* Ti3Ag [P63/mmc], (0001) surface, 7.2 Å film: LDA (remark: doubtful: it includes the strain energy of another functional's geometry) surface energy per unit area 1.97 J/m2
* zinc-blende ZnS [F-43m], (110) surface, 3.8 Å film: GGA-PBE surface energy per unit area 0.31 J/m2
* ordered Sb2Se1.5Te1.5 [C2/m], (010) surface, film thickness 8.3 Å: r²SCAN (remark: doubtful: it includes the strain energy of another functional's geometry) surface energy per unit area 0.19 J/m2
* GaAlNP [R3m], (11-20) surface, film thickness 5.2 Å: PET-MAD-S 1.6 (machine-learned potential) surface energy per unit area 0.80 J/m2